EuTiO3 (Pm-3m) (+1% uniaxial strain along [110]) was studied in CHGNet 0.3.0 (machine-learned potential), where its strain energy equals 0.695 meV atom⁻¹ and its σ_uniaxial (tensile > 0) equals 1.808 GPa. Within PET-OMat-S+D3(BJ) (machine-learned potential), Li2TaNbO6 (#107) (biaxially strained by +1.5% in the (001) plane, cell otherwise fixed) is found to have a strain energy of 5.523 meV atom⁻¹ and an average in-plane stress (tensile positive) of 4.658 GPa.